| formula | system | method | remark | result |
|---|---|---|---|---|
| cubic aluminum arsenide | Te(As)-V(Al), in its lowest form at each charge | hybrid DFT (HSE06) | it may have changed its form; not checked against measurements | defect level (-1/-2) above Ev with -2% biaxial strain in the (001) plane, in the energetically preferred orientation 1.032 eV |
| diamond cubic silicon | Bi(Si)-Pt(Si), in its lowest form at each charge | hybrid DFT (HSE06) | the spin is unsure; it may have changed its form | defect level (+1/0) above Ev with -2% biaxial strain in the (001) plane, in the energetically preferred orientation 0.473 eV; (+1/0) charge transition level above the VBM at +1% strain under uniaxial stress along [110], most favorable defect orientation 0.495 eV |
| c-boron nitride | C(B)-Mg(B), in its lowest form at each charge | hybrid DFT (HSE06) | a charge isn't stable at this strain; not checked against measurements | defect level (0/-2) above Ev with -2% biaxial strain in the (001) plane, in the energetically preferred orientation 5.685 eV |